First-principles data

Formula	Symmetry	Case	Method	Density of states within about 0.2 eV of the Fermi energy [states/eV per atom]
AuYH4	Cmmm, #65	at 4.5 GPa	PBEsol	0.095